At the LDA + Landauer transport level, Mn at the Σ11 (113)[1-10] symmetric tilt grain boundary in fcc Rh (substituting for Rh, 8.35 solute atoms per nm²) (remark: the same calculation in r2SCAN missed its lab check on pure metals' clean boundaries; what a magnetic solute adds depends strongly on the functional; may not be converged) shows an added area-specific resistance vs. the undoped boundary of 0.203 fΩ m², an AR of 0.404 fΩ m², an average probability of electron reflection of 48.7 % and a Landauer–Büttiker conductance per unit area of 1.205 ×10¹⁵ S/m². At the r2SCAN + Landauer transport level, Si_Ru substitution at the Σ3 (112)[11̄0] STGB in CsCl-type RuAl (4.59 solute atoms per nm²) (remark: this method missed its lab check on pure metals' clean boundaries; the solute changed the boundary's structure; may not be converged) shows an added area-specific resistance vs. the undoped boundary of 1.31 fΩ m², an AR of 1.97 fΩ m², an average probability of electron reflection of 72.9 % and a Landauer–Büttiker conductance per unit area of 0.3707 ×10¹⁵ S/m². According to r2SCAN + Landauer transport, sulfur at the Σ5 [001](210) symmetrical tilt grain boundary in fcc iridium (substituting for Ir, 6.05 solute atoms per nm²) (remark: this method missed its lab check on pure metals' clean boundaries; may not be converged) has an added area-specific resistance vs. the undoped boundary of 0.456 fΩ m², an AR of 0.912 fΩ m², an average probability of electron reflection of 65.1 % and a Landauer–Büttiker conductance per unit area of 0.7146 ×10¹⁵ S/m². According to r2SCAN + Landauer transport, Al substituting for Si at the Σ11 (113)[1-10] symmetric tilt grain boundary in fluorite CoSi2 (2.13 solute atoms per nm²) (remark: this method missed its lab check on pure metals' clean boundaries; may not be converged) has an added area-specific resistance vs. the undoped boundary of -0.44 fΩ m², an AR of 1.55 fΩ m², an average probability of electron reflection of 55.4 % and a Landauer–Büttiker conductance per unit area of 0.3578 ×10¹⁵ S/m². According to r2SCAN + Landauer transport, the O interstitial at the (2 3̄ 5)/(1̄ 0 1̄) asymmetric GB (104°) of NiSi (MnP structure) (site ranked 80 of 156 from the most stable by a learned potential, 0.79 solute atoms per nm²) (remark: this method missed its lab check on pure metals' clean boundaries; may depend on the cell's size; may not be converged) has an added area-specific resistance vs. the undoped boundary of 0.19 fΩ m², an AR of 2.13 fΩ m², a mean reflection coefficient for electrons arriving from the (2 3̄ 5) grain of 54.3 %, a mean reflection coefficient for electrons arriving from the (1̄ 0 1̄) grain of 57.7 % and a Landauer–Büttiker conductance per unit area of 0.2637 ×10¹⁵ S/m². According to PBEsol + Landauer transport, interstitially dissolved oxygen at the asymmetric 64° boundary between (8 9̄ 1 12) and (3 2 5̄ 1̄8) facing planes in hcp ruthenium (site ranked 99 of 159 from the most stable by a learned potential, 0.8 solute atoms per nm²) (remark: the same calculation in r2SCAN missed its lab check on pure metals' clean boundaries) has an added area-specific resistance vs. the undoped boundary of 0.070 fΩ m², an AR of 0.762 fΩ m², a mean reflection coefficient for electrons arriving from the (8 9̄ 1 12) grain of 55.8 %, a mean reflection coefficient for electrons arriving from the (3 2 5̄ 1̄8) grain of 57.6 % and a Landauer–Büttiker conductance per unit area of 0.7439 ×10¹⁵ S/m². At the LAK + Landauer transport level, Cu solute at the Σ19(116)[11̄0] symmetric tilt GB in bcc Mo (substituting for Mo, 3.27 solute atoms per nm²) (remark: the same calculation in r2SCAN missed its lab check on pure metals' clean boundaries; may not be converged) shows an added area-specific resistance vs. the undoped boundary of -0.126 fΩ m², an AR of 0.771 fΩ m², an average probability of electron reflection of 47.9 % and a Landauer–Büttiker conductance per unit area of 0.6219 ×10¹⁵ S/m². At the r2SCAN + Landauer transport level, Cu occupying Mo sites at a symmetric tilt boundary in C11b MoSi₂ (boundary plane (112), tilt axis [11̄0]) (1.22 solute atoms per nm²) (remark: this method missed its lab check on pure metals' clean boundaries; the functionals differ widely on the added resistance; may not be converged; sensitive to the cell, as the crystal has few channels) shows an added area-specific resistance vs. the undoped boundary of -2.4 fΩ m², an AR of 12.5 fΩ m², an average probability of electron reflection of 61.8 % and a Landauer–Büttiker conductance per unit area of 0.04952 ×10¹⁵ S/m². According to r2SCAN + Landauer transport, interstitial B at the Σ5 (210)[001] symmetric tilt grain boundary in CsCl-type NiAl (5.45 solute atoms per nm²) (remark: this method missed its lab check on pure metals' clean boundaries; the solute changed the boundary's structure; may not be converged) has an added area-specific resistance vs. the undoped boundary of 0.196 fΩ m², an AR of 1.01 fΩ m², an average probability of electron reflection of 50.7 % and a Landauer–Büttiker conductance per unit area of 0.5010 ×10¹⁵ S/m². At the PBEsol + Landauer transport level, Si substituting for Cu at the (211) twin boundary in θ-CuAl2 (1.36 solute atoms per nm²) (remark: the same calculation in r2SCAN missed its lab check on pure metals' clean boundaries; may include another fault beside the boundary; may not be converged) shows an added area-specific resistance vs. the undoped boundary of 0.048 fΩ m², an AR of 0.915 fΩ m², an average probability of electron reflection of 47.4 % and a Landauer–Büttiker conductance per unit area of 0.5185 ×10¹⁵ S/m². According to PBEsol + Landauer transport, tantalum at the Σ5 [001](310) symmetrical tilt grain boundary in fcc copper (substituting for Cu, 4.95 solute atoms per nm²) (remark: the same calculation in r2SCAN missed its lab check on pure metals' clean boundaries; may not be converged) has an added area-specific resistance vs. the undoped boundary of 0.59 fΩ m², an AR of 0.741 fΩ m², an average probability of electron reflection of 46.0 % and a Landauer–Büttiker conductance per unit area of 0.6200 ×10¹⁵ S/m². At the r2SCAN + Landauer transport level, B at the [11̄0]-tilt Σ3 (111) symmetric grain boundary in bcc W (interstitial, 5.75 solute atoms per nm²) (remark: this method missed its lab check on pure metals' clean boundaries; may not be converged) shows an added area-specific resistance vs. the undoped boundary of 0.36 fΩ m², an AR of 1.83 fΩ m², an average probability of electron reflection of 60.7 % and a Landauer–Büttiker conductance per unit area of 0.3322 ×10¹⁵ S/m².